First-principles data

Calculations on La12Sn3Al in P4/mmm (on the lattice of La12Zn3Al) with HSE12+SOC yield a N(E) within ~0.4 eV of E<sub>F</sub> of 0.926 states/eV per atom.